Computed values

| Compound | Case | Theory | Remark | Result |
|---|---|---|---|---|
| calcium- and tantalum-codoped wurtzite GaN, with 8.33% and 4.17% of cation sites occupied, respectively | unstressed single-domain crystal, disorder represented by a single Ga42Ca4Ta2N48 quasirandom cell | HSE06 | the same calculation in r2SCAN+rVV10 missed its lab check | d33 4.4 pm/V; d31 -2.0 pm/V; d15 -3.2 pm/V; substrate-clamped piezoelectric response d33,f along c 3.07 pm/V |
| wurtzite ZnO with 33.3% Ca on the cation sublattice | unstressed single-domain crystal, disorder represented by a single Zn32Ca16O48 quasirandom cell | PBEsol | the same calculation in r2SCAN+rVV10 missed its lab check | d33 46.6 pm/V; d31 -19.3 pm/V; d15 -12.4 pm/V; substrate-clamped piezoelectric response d33,f along c 15.46 pm/V |
| wurtzite GaN with Mg on 8.33% of the cation sites and Sn on 8.33% of the cation sites | stress-free, one quasi-random Ga40Mg4Sn4N48 cell, single domain | HSE06 | the same calculation in r2SCAN+rVV10 missed its lab check | d33 3.6 pm/V; d31 -1.7 pm/V; d15 -3.5 pm/V; substrate-clamped piezoelectric response d33,f along c 2.67 pm/V |
| polar o-ZrO2 co-doped on the cation sublattice with Gd (12.5%) and Nb (12.5%) | at zero stress, single quasirandom Zr24Gd4Nb4O64 supercell without domain walls, tensor axes: 1 long axis, 3 along P (P = 0 in fluorite) | PBEsol | not checked against measurements; uncertain, as one strain is very soft | d33 -4.0 pm/V; d31 -5.0 pm/V; d32 -3.1 pm/V; d15 -4.6 pm/V; d24 12.3 pm/V |
| wurtzite Zn0.67Mg0.33O:Y with 8.33% cation-site substitution and 4.17% of cation sites vacant for charge compensation | unstressed single-domain crystal, disorder represented by a single Zn26Mg16Y4O48 quasirandom cell | r2SCAN | the same calculation in r2SCAN+rVV10 missed its lab check | d33 20.9 pm/V; d31 -9.7 pm/V; d15 -13.4 pm/V; substrate-clamped piezoelectric response d33,f along c 9.24 pm/V |
| wurtzite AlN with substitutional Ti (4.17% of cations) and substitutional C (4.17% of anions) | unstressed single-domain crystal, disorder represented by a single Al46Ti2C2N46 quasirandom cell | PBEsol | the same calculation in r2SCAN+rVV10 missed its lab check | d33 6.7 pm/V; d31 -2.7 pm/V; d15 -2.8 pm/V; substrate-clamped piezoelectric response d33,f along c 4.96 pm/V |
| wurtzite Ga0.75Sc0.25N with 12.5% Lu on the cation sublattice | unstressed single-domain crystal, disorder represented by a single Ga30Sc12Lu6N48 quasirandom cell | HSE06 | the same calculation in r2SCAN+rVV10 missed its lab check | d33 19.0 pm/V; d31 -7.1 pm/V; d15 -2.7 pm/V; substrate-clamped piezoelectric response d33,f along c 10.44 pm/V |
| polar orthorhombic (Pca21) Hf0.25Zr0.75O2 with Sc on 6.25% of the cation sites and compensating vacancies on 1.56% of the O sites | stress-free, one quasi-random Zr23Hf7Sc2O63 cell, single domain, axis 1 the long one and 3 along the polarization as counted from fluorite | HSE06 | not checked against measurements | d33 -1.3 pm/V; d31 -3.6 pm/V; d32 -2.2 pm/V; d15 -3.5 pm/V; d24 7.0 pm/V; substrate-clamped piezoelectric response d33,f along c -2.93 pm/V |
| wurtzite Al0.67Sc0.33N with B on 2.08% of the cation sites | stress-free, one quasi-random Al31Sc16BN48 cell, single domain | r2SCAN | the same calculation in r2SCAN+rVV10 missed its lab check | d33 22.3 pm/V; d31 -8.1 pm/V; d15 -2.2 pm/V; substrate-clamped piezoelectric response d33,f along c 12.29 pm/V |
| HfO2 (polar orthorhombic, Pca2_1) co-doped with La on 6.25% and Al on 6.25% of cation sites, with charge-compensating vacancies on 3.12% of the O sublattice | at zero stress, single quasirandom Hf28La2Al2O62 supercell without domain walls, tensor axes: 1 long axis, 3 along P (P = 0 in fluorite) | r2SCAN | not checked against measurements; the polar phase is strongly distorted | d33 -2.6 pm/V; d31 -4.8 pm/V; d32 -3.2 pm/V; d15 -5.1 pm/V; d24 11.2 pm/V; substrate-clamped piezoelectric response d33,f along c -4.57 pm/V |
| wurtzite GaN with 4.17% Er on the cation sublattice | unstressed single-domain crystal, disorder represented by a single Ga46Er2N48 quasirandom cell | r2SCAN | the same calculation in r2SCAN+rVV10 missed its lab check | d33 3.1 pm/V; d31 -1.6 pm/V; d15 -3.2 pm/V; substrate-clamped piezoelectric response d33,f along c 2.25 pm/V |
| ZrO2 (polar orthorhombic, Pca2_1) co-doped with Y on 12.5% and Ti on 6.25% of cation sites, with charge-compensating vacancies on 3.12% of the O sublattice | at zero stress, single quasirandom Zr26Y4Ti2O62 supercell without domain walls, tensor axes: 1 long axis, 3 along P (P = 0 in fluorite) | PBEsol | not checked against measurements; the polar phase is strongly distorted | d33 -1.0 pm/V; d31 0.0 pm/V; d32 -1.2 pm/V; d15 0.5 pm/V; d24 13.1 pm/V; substrate-clamped piezoelectric response d33,f along c -1.47 pm/V |
| wurtzite Al0.67Sc0.33N with Ge on 18.8% of the cation sites and compensating vacancies on 6.25% of the cation sites | stress-free, one quasi-random Al20Sc16Ge9N48 cell, single domain | r2SCAN+rVV10 | this method missed its lab check | d33 20.8 pm/V; d31 -7.1 pm/V; d15 -2.4 pm/V; substrate-clamped piezoelectric response d33,f along c 12.77 pm/V |
| Pca2₁ Hf0.5Zr0.5O2 with 6.25% Ca on cation sites, compensated by vacancies on 3.12% of O sites | at zero stress, single quasirandom Hf15Zr15Ca2O62 supercell without domain walls, tensor axes: 1 long axis, 3 along P (P = 0 in fluorite) | PBEsol | not checked against measurements | d33 -1.7 pm/V; d31 -0.7 pm/V; d32 -3.3 pm/V; d15 -2.1 pm/V; d24 8.1 pm/V; substrate-clamped piezoelectric response d33,f along c -3.07 pm/V |
| Pca2₁ Hf0.5Zr0.5O2 with 9.38% Pb on cation sites, compensated by vacancies on 4.69% of O sites | at zero stress, single quasirandom Zr15Hf14Pb3O61 supercell without domain walls, tensor axes: 1 long axis, 3 along P (P = 0 in fluorite) | r2SCAN | not checked against measurements | d33 -2.4 pm/V; d31 -3.7 pm/V; d32 -6.4 pm/V; d15 -6.4 pm/V; d24 7.5 pm/V; substrate-clamped piezoelectric response d33,f along c -5.22 pm/V |
| wurtzite AlN with Ca on 8.33% of the cation sites and V on 4.17% of the cation sites | stress-free, one quasi-random Al42Ca4V2N48 cell, single domain | r2SCAN+rVV10 | this method missed its lab check | d33 7.4 pm/V; d31 -3.0 pm/V; d15 -3.0 pm/V; substrate-clamped piezoelectric response d33,f along c 5.14 pm/V |
| wurtzite ZnO with Sr on 8.33% of the cation sites | stress-free, one quasi-random Zn44Sr4O48 cell, single domain | PBEsol | the same calculation in r2SCAN+rVV10 missed its lab check | d33 15.0 pm/V; d31 -7.3 pm/V; d15 -14.2 pm/V; substrate-clamped piezoelectric response d33,f along c 6.91 pm/V |
| zinc- and silicon-codoped wurtzite GaN, with 8.33% and 8.33% of cation sites occupied, respectively | unstressed single-domain crystal, disorder represented by a single Ga40Zn4Si4N48 quasirandom cell | r2SCAN | the same calculation in r2SCAN+rVV10 missed its lab check | d33 2.4 pm/V; d31 -1.3 pm/V; d15 -2.8 pm/V; substrate-clamped piezoelectric response d33,f along c 1.72 pm/V |
| polar Pca2₁ phase of Hf0.5Zr0.5O2 with 6.25 cat.% Nb and N on 3.12% of anion sites | at zero stress, single quasirandom Hf15Zr15Nb2O62N2 supercell without domain walls, tensor axes: 1 long axis, 3 along P (P = 0 in fluorite) | LDA | not checked against measurements | d33 -2.5 pm/V; d31 -1.8 pm/V; d32 -2.5 pm/V; d15 -2.6 pm/V; d24 9.1 pm/V; substrate-clamped piezoelectric response d33,f along c -3.97 pm/V |
| Hf0.75Zr0.25O2 in space group Pca2₁ (No. 29) | at zero stress, single quasirandom Hf24Zr8O64 supercell without domain walls, tensor axes: 1 long axis, 3 along P (P = 0 in fluorite) | r2SCAN | not checked against measurements | d33 -1.7 pm/V; d31 -3.6 pm/V; d32 -2.0 pm/V; d15 -3.2 pm/V; d24 6.9 pm/V; substrate-clamped piezoelectric response d33,f along c -3.28 pm/V |
| polar orthorhombic (Pca21) Hf0.5Zr0.5O2 with Y on 12.5% of the cation sites, Ti on 6.25% of the cation sites and compensating vacancies on 3.12% of the O sites | stress-free, one quasi-random Hf13Zr13Y4Ti2O62 cell, single domain, axis 1 the long one and 3 along the polarization as counted from fluorite | HSE06 | not checked against measurements; the polar phase is strongly distorted | d33 -0.7 pm/V; d31 -1.8 pm/V; d32 -0.6 pm/V; d15 0.1 pm/V; d24 9.6 pm/V; substrate-clamped piezoelectric response d33,f along c -1.33 pm/V |
| wurtzite Al0.75Sc0.25N with substitutional Hf (2.08% of cations) and substitutional C (2.08% of anions) | unstressed single-domain crystal, disorder represented by a single Al35Sc12HfCN47 quasirandom cell | LDA | the same calculation in r2SCAN+rVV10 missed its lab check | d33 23.1 pm/V; d31 -8.3 pm/V; d15 -2.7 pm/V; substrate-clamped piezoelectric response d33,f along c 12.57 pm/V |
| Pca2₁ Hf0.5Zr0.5O2 with 9.38% Ba on cation sites, compensated by vacancies on 4.69% of O sites | at zero stress, single quasirandom Zr15Hf14Ba3O61 supercell without domain walls, tensor axes: 1 long axis, 3 along P (P = 0 in fluorite) | LDA | not checked against measurements; a more distorted form of the stress-free polar phase is lower | d33 -13.1 pm/V; d31 20.1 pm/V; d32 -21.2 pm/V; d15 0.0 pm/V; d24 5.9 pm/V; substrate-clamped piezoelectric response d33,f along c -8.57 pm/V |
| Pca2₁ HfO2 with 12.5% In on cation sites, compensated by vacancies on 3.12% of O sites | at zero stress, single quasirandom Hf28In4O62 supercell without domain walls, tensor axes: 1 long axis, 3 along P (P = 0 in fluorite) | r2SCAN+rVV10 | not checked against measurements | d33 -1.9 pm/V; d31 -2.6 pm/V; d32 -1.3 pm/V; d15 -1.6 pm/V; d24 7.0 pm/V; substrate-clamped piezoelectric response d33,f along c -3.12 pm/V |